DFT results

1. amorphous HfO2 with 6.7 OH per nm², reaction O-H* + MoCl5 → O-MoCl4* + HCl at a full inhibitor layer of acetylacetone (enol) (bound by Hacac + OH* → C5H7O2* + H2O; 3.3 per nm²), less one molecule per cell,, 1.19 nm² cell: rev-vdW-DF2//r2SCAN+rVV10 (remark: not checked against measurements; one patch of a glass that a learned potential made) transition-state energy referenced to the reactants at infinite separation 0.07 eV, activation energy Ea referenced to the adsorbed state 0.79 eV, ETS(inhibited) − ETS(uninhibited), each at its best site 1.71 eV, reaction energy with the products still adsorbed, referenced to the separated reactants -0.96 eV, reaction energy from the separated reactants to the separated products -0.96 eV